Relaxed structures from a DFT study of interstitial Zn at the As core of the Lomer edge dislocation in GaAs (F-43m)

They can include metastable forms and reference structures, such as a clean host or a free molecule. Learned potentials proposed many of the starting structures, and made any amorphous part.

The defect in the dipole's cell (As280Ga280Zn, charge -2), relaxed in r2SCAN:
561
Lattice="19.9079 -20.1493 -2.0116 19.9108 20.1493 1.9971 0 0 16.0337" pbc="T T T"
As 30.582 -4.967 -0.086
Ga 19.97 -17.996 -0.004
As 22.061 -16.559 -0.006
As 18.098 -16.496 -0.002
Ga 24.441 -12.279 -0.007
Ga 16.546 -12.153 -0.003
Ga 20.45 -12.246 -0.004
Ga 12.631 -11.995 -0.001
As 26.513 -10.881 -0.008
As 18.531 -10.761 -0.003
As 22.459 -10.808 -0.004
As 10.616 -10.686 0
As 14.637 -10.69 -0.002
Ga 8.637 -6.685 0.001
Ga 12.598 -6.684 -0.001
Ga 16.496 -6.573 -0.001
Ga 20.366 -6.479 -0.001
Ga 24.394 -6.459 0.002
Ga 28.528 -6.379 -0.02
Ga 32.587 -6.412 -0.013
As 10.617 -5.37 0
As 6.735 -5.232 0
As 14.501 -5.232 -0.001
As 18.346 -5.042 -0.003
As 22.307 -5.028 -0.002
As 26.358 -4.972 0.009
As 34.722 -4.978 -0.024
Ga 9.398 -1.245 0
Ga 11.829 -1.245 0
Ga 5.572 -0.821 0.002
Ga 15.649 -0.821 -0.002
Ga 1.574 -0.736 0.003
Ga 19.634 -0.732 0.003
Ga 23.626 -0.677 0.008
Ga 37.374 -0.687 -0.014
Ga 33.353 -0.641 -0.031
Ga 27.437 -0.501 0.088
Zn 30.641 -3.404 1.85
As 19.57 -19.401 1.996
Ga 18.306 -15.09 2.002
Ga 22.269 -15.137 1.999
As 20.34 -13.666 2.001
As 24.353 -13.733 1.997
As 16.475 -13.529 2.002
Ga 18.531 -9.367 2.003
Ga 22.463 -9.361 2.001
Ga 26.513 -9.387 2
Ga 30.531 -9.388 1.992
Ga 10.617 -9.344 2.005
Ga 14.626 -9.345 2.003
As 8.61 -8.026 2.006
As 12.624 -8.026 2.004
As 16.576 -7.942 2.003
As 20.468 -7.905 2.003
As 24.466 -7.927 2.002
As 28.51 -7.877 1.993
Ga 10.615 -4.036 2.003
Ga 6.849 -3.87 2.005
Ga 14.381 -3.871 2.004
Ga 18.142 -3.628 2.001
Ga 22.096 -3.591 1.999
Ga 26.182 -3.479 2
Ga 34.862 -3.504 1.977
As 8.793 -2.518 2.004
As 12.437 -2.519 2.004
As 5.132 -2.215 2.004
As 16.095 -2.214 2.001
As 20.016 -2.142 2.002
As 24 -2.104 1.997
As 37.033 -2.115 1.982
As 28.124 -1.979 1.979
As 32.896 -2.022 1.964
Ga 8.192 1.913 2.005
Ga 13.033 1.914 2.003
Ga 4.07 2.104 2.007
Ga 17.149 2.107 2.005
Ga 21.15 2.161 2.013
Ga 35.959 2.22 1.992
Ga 32.253 2.648 1.986
Ga 28.779 2.653 1.983
As 10.613 3.113 2.002
As 6.252 3.472 2.004
As 14.971 3.473 2.003
As 19.064 3.595 2.006
As 22.988 3.701 2.032
As 26.757 3.926 2.011
As 34.278 3.914 1.995
As 30.518 4.251 1.993
Ga 8.605 7.728 2.001
Ga 12.631 7.726 2
Ga 16.704 7.867 2.001
Ga 20.689 7.911 2.005
Ga 24.595 8.001 2.005
Ga 28.512 8.155 2
As 10.62 9.247 2
As 14.634 9.261 2
As 18.681 9.342 2.002
As 22.61 9.392 2.002
As 26.506 9.46 2.001
Ga 24.652 13.576 2
Ga 16.767 13.683 2.002
Ga 20.785 13.668 2.001
As 18.847 15.118 1.995
As 22.802 15.107 1.998
Ga 25.018 2.294 2.069
As 30.526 -4.829 3.911
Ga 19.958 -18.003 4.001
As 22.052 -16.564 4
As 18.084 -16.508 4.002
Ga 24.44 -12.28 4.002
Ga 16.544 -12.153 4.006
Ga 20.451 -12.244 4.004
Ga 12.63 -11.996 4.007
As 26.512 -10.883 4.001
As 18.53 -10.762 4.006
As 22.46 -10.808 4.004
As 10.618 -10.684 4.01
As 14.636 -10.69 4.007
Ga 8.635 -6.683 4.01
Ga 12.598 -6.683 4.008
Ga 16.497 -6.571 4.007
Ga 20.37 -6.476 4.006
Ga 24.391 -6.458 4.003
Ga 28.508 -6.352 3.988
Ga 32.543 -6.36 3.987
As 10.616 -5.369 4.008
As 6.73 -5.231 4.009
As 14.502 -5.232 4.008
As 18.35 -5.041 4.006
As 22.314 -5.025 4.003
As 26.358 -4.968 3.994
As 34.691 -4.977 3.979
Ga 9.398 -1.243 4.008
Ga 11.831 -1.244 4.008
Ga 5.56 -0.824 4.009
Ga 15.666 -0.823 4.006
Ga 1.552 -0.741 4.008
Ga 19.672 -0.738 4.008
Ga 23.704 -0.69 4.005
Ga 37.335 -0.699 3.988
Ga 27.747 -0.627 3.98
Ga 33.267 -0.64 3.956
As 7.756 0.529 4.008
As 13.471 0.53 4.005
As 3.689 0.697 4.009
As 17.535 0.699 4.005
As 21.56 0.754 4.008
As 35.453 0.83 3.991
As 25.568 0.858 4.023
As 29.265 1.319 3.997
As 31.762 1.312 3.994
Ga 10.614 4.641 4.007
Ga 6.41 4.916 4.008
Ga 14.818 4.916 4.007
Ga 18.866 5.015 4.011
Ga 22.812 5.09 4.036
Ga 26.679 5.297 4.01
Ga 34.371 5.287 3.997
Ga 30.525 5.552 3.997
As 8.584 6.22 4.006
As 12.645 6.218 4.005
As 16.784 6.414 4.007
As 20.784 6.501 4.019
As 24.662 6.627 4.011
As 28.52 6.825 4.006
As 32.533 6.82 3.999
Ga 14.643 10.745 4.015
Ga 18.683 10.788 4.007
Ga 22.614 10.784 4.007
Ga 26.519 10.805 4.005
As 16.682 12.216 4.003
As 20.678 12.244 4.005
As 24.57 12.208 4.005
As 12.656 12.251 4.013
Ga 22.996 16.521 4.002
Ga 19.038 16.554 3.997
As 21.118 18.003 4
Ga 30.523 -3.408 5.942
As 19.563 -19.403 6.004
Ga 18.306 -15.089 6.001
Ga 22.267 -15.14 6.003
As 20.34 -13.667 6.005
As 24.351 -13.738 6.003
As 16.473 -13.532 6.009
Ga 18.532 -9.366 6.01
Ga 22.463 -9.36 6.008
Ga 26.508 -9.386 6.002
Ga 30.524 -9.39 5.997
Ga 10.618 -9.342 6.014
Ga 14.627 -9.344 6.011
As 8.61 -8.025 6.014
As 12.625 -8.025 6.012
As 16.577 -7.941 6.011
As 20.47 -7.902 6.01
As 24.467 -7.922 6.008
As 28.51 -7.868 5.991
Ga 10.616 -4.035 6.012
Ga 6.846 -3.869 6.013
Ga 14.387 -3.869 6.012
Ga 18.159 -3.627 6.01
Ga 22.131 -3.593 6.008
Ga 26.229 -3.521 6.002
Ga 34.824 -3.526 5.983
As 8.792 -2.518 6.012
As 12.44 -2.519 6.012
As 5.125 -2.217 6.013
As 16.107 -2.216 6.01
As 20.042 -2.146 6.01
As 24.054 -2.113 6.008
As 36.996 -2.119 5.993
As 28.215 -2.017 6.001
As 32.831 -2.028 5.975
Ga 8.188 1.91 6.011
Ga 13.041 1.91 6.01
Ga 4.062 2.1 6.013
Ga 17.167 2.101 6.01
Ga 21.179 2.15 6.014
Ga 25.102 2.218 6.028
Ga 35.936 2.203 5.996
Ga 28.789 2.657 5.999
Ga 32.254 2.652 5.995
As 10.615 3.108 6.009
As 6.247 3.469 6.011
As 14.982 3.468 6.009
As 19.086 3.585 6.01
As 23.046 3.654 6.022
As 26.769 3.923 6.014
As 34.277 3.915 6.002
As 30.524 4.257 6.005
Ga 8.605 7.726 6.011
Ga 12.628 7.724 6.011
Ga 16.706 7.862 6.014
Ga 20.685 7.917 6.018
Ga 24.598 8.002 6.014
Ga 28.516 8.157 6.01
As 10.617 9.246 6.007
As 14.635 9.253 6.013
As 18.678 9.345 6.012
As 22.611 9.391 6.012
As 26.509 9.461 6.011
Ga 24.646 13.579 6.008
Ga 16.754 13.685 6.002
Ga 20.773 13.672 6.007
As 18.827 15.121 6.002
As 22.792 15.108 6.006
Ga 19.968 -17.999 8.005
As 22.059 -16.562 8.007
As 18.098 -16.499 8.002
Ga 24.437 -12.283 8.005
Ga 16.545 -12.154 8.012
Ga 20.45 -12.246 8.01
Ga 12.631 -11.995 8.016
As 26.51 -10.886 8.001
As 18.531 -10.762 8.013
As 22.459 -10.808 8.011
As 10.618 -10.685 8.018
As 14.637 -10.69 8.014
Ga 8.635 -6.683 8.018
Ga 12.599 -6.683 8.016
Ga 16.499 -6.571 8.015
Ga 20.372 -6.476 8.014
Ga 24.387 -6.462 8.015
Ga 28.475 -6.377 8.001
Ga 32.581 -6.385 7.992
As 10.617 -5.368 8.017
As 6.731 -5.231 8.017
As 14.504 -5.231 8.016
As 18.354 -5.041 8.014
As 22.318 -5.025 8.015
As 26.359 -4.968 8.018
As 34.696 -4.977 7.997
As 30.527 -4.851 7.981
Ga 9.4 -1.243 8.015
Ga 11.833 -1.243 8.016
Ga 5.558 -0.824 8.016
Ga 15.674 -0.824 8.014
Ga 1.546 -0.743 8.016
Ga 19.687 -0.741 8.016
Ga 23.729 -0.699 8.017
Ga 37.326 -0.703 7.999
Ga 27.822 -0.648 8.031
Ga 33.233 -0.646 7.992
As 7.755 0.528 8.016
As 13.476 0.528 8.013
As 3.686 0.695 8.017
As 17.546 0.696 8.014
As 21.578 0.748 8.016
As 25.612 0.827 8.026
As 35.438 0.819 7.999
As 29.278 1.328 8.014
As 31.77 1.326 8.012
Ga 10.615 4.635 8.012
Ga 6.409 4.913 8.014
Ga 14.822 4.91 8.012
Ga 18.878 5.005 8.013
Ga 22.83 5.07 8.016
Ga 26.684 5.292 8.018
Ga 34.368 5.285 8.008
Ga 30.528 5.551 8.012
As 8.584 6.214 8.012
As 12.647 6.212 8.01
As 16.795 6.401 8.01
As 20.798 6.487 8.014
As 24.668 6.622 8.015
As 28.522 6.823 8.014
As 32.534 6.821 8.009
Ga 14.637 10.756 8.008
Ga 18.679 10.79 8.013
Ga 22.611 10.787 8.013
Ga 26.518 10.808 8.013
As 16.675 12.223 8.008
As 20.672 12.248 8.011
As 24.567 12.21 8.012
As 12.635 12.274 7.998
Ga 22.984 16.522 8.01
Ga 19.012 16.552 8.007
As 21.099 18.001 8.009
As 19.592 -19.395 10.01
Ga 18.307 -15.089 10.01
Ga 22.269 -15.139 10.011
As 20.341 -13.667 10.013
As 24.353 -13.736 10.01
As 16.476 -13.53 10.017
Ga 18.532 -9.367 10.017
Ga 22.463 -9.361 10.016
Ga 26.503 -9.397 10.004
Ga 10.618 -9.344 10.022
Ga 14.627 -9.345 10.018
As 8.61 -8.026 10.022
As 12.625 -8.026 10.02
As 16.577 -7.942 10.018
As 20.469 -7.904 10.017
As 24.467 -7.924 10.019
As 28.505 -7.886 10
Ga 10.617 -4.036 10.021
Ga 6.848 -3.869 10.021
Ga 14.388 -3.869 10.02
Ga 18.158 -3.627 10.019
Ga 22.129 -3.594 10.024
Ga 26.228 -3.52 10.035
Ga 34.84 -3.534 10.011
Ga 30.549 -3.399 10.008
As 8.794 -2.518 10.019
As 12.441 -2.519 10.02
As 5.128 -2.216 10.022
As 16.106 -2.216 10.019
As 20.041 -2.146 10.022
As 24.052 -2.113 10.027
As 37.007 -2.118 10.007
As 32.854 -2.024 10.015
Ga 8.192 1.911 10.018
Ga 13.04 1.91 10.017
Ga 4.069 2.101 10.019
Ga 17.164 2.101 10.015
Ga 21.175 2.151 10.017
Ga 25.085 2.23 10.011
Ga 35.957 2.217 9.992
Ga 32.258 2.646 10.033
Ga 28.793 2.655 10.03
As 10.616 3.108 10.016
As 6.251 3.469 10.018
As 14.981 3.467 10.016
As 19.083 3.585 10.017
As 23.036 3.662 10.015
As 26.77 3.92 10.02
As 34.28 3.913 10.012
As 30.529 4.253 10.019
Ga 8.603 7.722 10.014
Ga 12.63 7.719 10.011
Ga 16.711 7.857 10.007
Ga 20.691 7.909 10.014
Ga 24.598 8 10.017
Ga 28.514 8.157 10.017
As 10.616 9.243 10.009
As 14.639 9.246 9.999
As 18.683 9.339 10.012
As 22.612 9.39 10.015
As 26.508 9.461 10.016
Ga 24.646 13.58 10.015
Ga 16.761 13.68 10.013
Ga 20.774 13.672 10.015
As 18.827 15.121 10.014
As 22.791 15.108 10.015
As 28.212 -2.013 10.07
As 30.586 -4.991 11.919
Ga 19.972 -17.996 12.017
As 22.063 -16.559 12.017
As 18.1 -16.496 12.016
Ga 24.438 -12.282 12.015
Ga 16.546 -12.153 12.022
Ga 20.45 -12.246 12.019
Ga 12.631 -11.996 12.024
As 26.511 -10.887 12.011
As 18.532 -10.761 12.022
As 22.459 -10.809 12.02
As 10.616 -10.687 12.026
As 14.637 -10.69 12.023
Ga 8.638 -6.684 12.026
Ga 12.6 -6.684 12.023
Ga 16.498 -6.572 12.022
Ga 20.369 -6.479 12.021
Ga 24.392 -6.459 12.027
Ga 28.478 -6.402 12.011
Ga 32.634 -6.441 11.977
As 10.618 -5.37 12.025
As 6.735 -5.232 12.025
As 14.503 -5.232 12.024
As 18.35 -5.042 12.024
As 22.311 -5.026 12.029
As 26.359 -4.96 12.05
As 34.732 -4.986 12.016
Ga 9.402 -1.243 12.023
Ga 11.833 -1.244 12.024
Ga 5.571 -0.822 12.024
Ga 15.662 -0.823 12.022
Ga 1.572 -0.738 12.022
Ga 19.662 -0.736 12.022
Ga 23.685 -0.689 12.026
Ga 37.372 -0.693 12.006
Ga 33.354 -0.622 12.017
As 7.762 0.531 12.024
As 13.47 0.531 12.022
As 3.702 0.7 12.024
As 17.53 0.701 12.021
As 21.549 0.757 12.024
As 35.5 0.849 11.995
As 25.535 0.876 12.019
As 29.275 1.316 12.034
As 31.781 1.294 12.032
Ga 10.615 4.638 12.019
Ga 6.41 4.913 12.022
Ga 14.82 4.912 12.018
Ga 18.87 5.011 12.018
Ga 22.821 5.078 12.016
Ga 26.678 5.293 12.023
Ga 34.372 5.287 12.016
Ga 30.525 5.555 12.022
As 8.584 6.216 12.019
As 12.647 6.215 12.017
As 16.788 6.41 12.016
As 20.791 6.492 12.018
As 24.663 6.625 12.021
As 28.517 6.823 12.02
As 32.534 6.82 12.017
Ga 10.623 10.747 12.014
Ga 14.657 10.729 11.997
Ga 18.689 10.782 12.016
Ga 22.615 10.783 12.018
Ga 26.519 10.805 12.02
As 12.664 12.232 11.987
As 16.687 12.211 12.012
As 20.679 12.244 12.017
As 24.57 12.208 12.019
Ga 22.989 16.521 12.02
Ga 19.021 16.551 12.021
As 21.106 18.002 12.019
Ga 27.69 -0.571 12.056
Ga 30.722 -3.455 13.842
As 19.595 -19.393 14.024
Ga 18.307 -15.089 14.024
Ga 22.27 -15.137 14.023
As 20.341 -13.667 14.024
As 24.354 -13.733 14.022
As 16.475 -13.53 14.026
Ga 18.532 -9.367 14.026
Ga 22.463 -9.361 14.025
Ga 26.506 -9.395 14.016
Ga 10.617 -9.344 14.03
Ga 14.627 -9.345 14.027
As 8.61 -8.027 14.03
As 12.625 -8.026 14.028
As 16.576 -7.942 14.027
As 20.469 -7.904 14.027
As 24.467 -7.926 14.028
As 28.509 -7.894 14.017
Ga 10.618 -4.037 14.029
Ga 6.859 -3.872 14.029
Ga 14.378 -3.871 14.028
Ga 18.127 -3.628 14.027
Ga 22.054 -3.592 14.032
Ga 35.015 -3.509 14.015
As 8.799 -2.518 14.028
As 12.437 -2.518 14.029
As 5.15 -2.213 14.03
As 16.087 -2.213 14.028
As 19.991 -2.137 14.032
As 23.941 -2.102 14.038
As 37.133 -2.109 14.013
As 33.112 -2.025 13.983
Ga 8.193 1.913 14.028
Ga 13.034 1.913 14.025
Ga 4.072 2.103 14.029
Ga 17.152 2.106 14.025
Ga 21.154 2.16 14.025
Ga 35.96 2.222 14.013
Ga 25.051 2.267 14.021
Ga 32.252 2.65 14.032
Ga 28.787 2.654 14.042
As 10.614 3.112 14.026
As 6.253 3.472 14.028
As 14.973 3.472 14.025
As 19.068 3.594 14.026
As 23.009 3.681 14.025
As 26.765 3.924 14.028
As 34.278 3.914 14.018
As 30.521 4.256 14.025
Ga 8.604 7.723 14.023
Ga 12.633 7.72 14.02
Ga 16.707 7.862 14.02
Ga 20.69 7.91 14.024
Ga 24.595 8 14.025
Ga 28.512 8.154 14.026
As 10.62 9.24 14.02
As 14.638 9.254 14.015
As 18.682 9.341 14.023
As 22.611 9.391 14.024
As 26.506 9.46 14.025
Ga 24.652 13.577 14.022
Ga 16.78 13.672 14.016
Ga 20.787 13.667 14.021
As 18.847 15.118 14.025
As 22.801 15.107 14.024
Ga 26.076 -3.498 14.065
As 27.836 -1.83 14.124
Ga 30.15 -1.769 15.524
As 7.762 0.532 16.033
As 13.462 0.533 16.032
As 3.703 0.701 16.035
As 17.512 0.706 16.033
As 21.51 0.767 16.037
As 35.497 0.852 16.019
As 29.235 1.283 16.026
As 31.771 1.295 16.023
Ga 10.615 4.641 16.03
Ga 6.411 4.915 16.032
Ga 14.818 4.915 16.03
Ga 18.865 5.015 16.032
Ga 22.819 5.082 16.037
Ga 26.672 5.292 16.036
Ga 34.371 5.285 16.024
Ga 30.525 5.555 16.027
As 8.585 6.219 16.031
As 12.646 6.219 16.029
As 16.784 6.414 16.03
As 20.787 6.494 16.033
As 24.661 6.627 16.032
As 28.515 6.821 16.03
As 32.535 6.821 16.026
Ga 10.628 10.749 16.022
Ga 14.651 10.742 16.02
Ga 18.686 10.785 16.029
Ga 22.614 10.783 16.029
Ga 26.519 10.805 16.029
As 12.66 12.245 16.018
As 16.686 12.217 16.027
As 20.679 12.245 16.028
As 24.57 12.208 16.028
Ga 23.024 16.52 16.028
Ga 19.106 16.55 16.029
As 21.161 18.009 16.026
As 25.397 0.971 16.087
